Calculated properties

PbMgSe$_{2}$ [No. 160] was studied in DFT (PBEsol), where its density equals 5.116 g/cm³, its mean distance to the nearest neighbour equals 2.660 Å, its lattice constant a equals 4.265 Å, its lattice constant c equals 24.07 Å and its mean distance from the Pb site to its 4 nearest neighbours equals 2.941 Å.
Within DFT (PBEsol), AuLi$_{3}$O [No. 221] is found to have a density of 6.526 g/cm³, a mean distance to the nearest neighbour of 2.114 Å, a lattice constant a of 3.904 Å and a mean distance from the Li site to its 2 nearest neighbours of 1.952 Å.
Within DFT (PBEsol), ordered ZnTe$_{0.75}$Se$_{0.25}$ [No. 221] is found to have a density of 6.924 g/cm³, a mean distance to the nearest neighbour of 2.789 Å, a lattice constant a of 5.577 Å and a mean distance from the Zn site to its 6 nearest neighbours of 2.789 Å.
Within DFT (PBE), GaSc$_{6}$YN$_{8}$ [No. 25] is found to have a density of 4.766 g/cm³, a mean distance to the nearest neighbour of 2.240 Å, a lattice constant a of 3.210 Å, a lattice constant b of 4.579 Å, a lattice constant c of 12.81 Å and a mean distance from the Ga site to its 6 nearest neighbours of 2.239 Å.
AlCuAg [No. 156] was studied in DFT (PBEsol), where its density equals 7.552 g/cm³, its mean distance to the nearest neighbour equals 2.598 Å, its lattice constant a equals 2.808 Å, its lattice constant c equals 6.387 Å and its mean distance from the Ag site to its 12 nearest neighbours equals 2.778 Å.
Within DFT (r2SCAN), rock-salt InSb [Fm-3m] (+0.5% biaxial strain in the (001) plane) is found to have a density of 6.910 g/cm³, a mean distance to the nearest neighbour of 3.038 Å, a shortest distance from In to its first shell of neighbours of 3.038 Å, a longest distance from In to its first shell of neighbours of 3.059 Å and a strain normal to the (001) plane of -0.205 %. Experimentally, unstrained InSb (F-43m) has a density of 5.78 g/cm³ (300 K).
BiScLa2O6 [Fm-3m, #225] was studied in DFT (PBEsol), where its density equals 6.905 g/cm³, its mean distance to the nearest neighbour equals 2.227 Å, its lattice constant a equals 8.452 Å and its mean distance from the Bi site to its 6 nearest neighbours equals 2.215 Å.
Within DFT (PBE), RuCuAl [F-43m] is found to have a density of 6.541 g/cm³, a mean distance to the nearest neighbour of 2.509 Å, a lattice constant a of 5.795 Å and a mean distance from the Ru site to its 8 nearest neighbours of 2.509 Å.
YAlSe3 [Imma] was studied in DFT (PBEsol), where its density equals 5.108 g/cm³, its mean distance to the nearest neighbour equals 2.590 Å, its lattice constant a equals 6.779 Å, its lattice constant b equals 9.976 Å, its lattice constant c equals 6.784 Å and its mean distance from the Se site to its 2 nearest neighbours equals 2.540 Å.
Zr$_{2}$SrBaO$_{6}$ [No. 44] was studied in DFT (PBEsol), where its density equals 5.897 g/cm³, its mean distance to the nearest neighbour equals 2.190 Å, its lattice constant a equals 5.858 Å, its lattice constant b equals 8.236 Å, its lattice constant c equals 5.876 Å and its mean distance from the Zr site to its 6 nearest neighbours equals 2.095 Å.
Within DFT (PBE), HfTiPb$_{2}$O$_{6}$ [No. 25] is found to have a density of 8.691 g/cm³, a mean distance to the nearest neighbour of 2.048 Å, a lattice constant a of 4.049 Å, a lattice constant b of 7.998 Å, a lattice constant c of 4.347 Å and a mean distance from the Hf site to its 6 nearest neighbours of 2.113 Å.
PdIrGeSi [No. 31] was studied in DFT (PBEsol), where its density equals 11.11 g/cm³, its mean distance to the nearest neighbour equals 2.433 Å, its lattice constant a equals 3.555 Å, its lattice constant b equals 5.491 Å, its lattice constant c equals 6.114 Å and its mean distance from the Pd site to its 10 nearest neighbours equals 2.672 Å.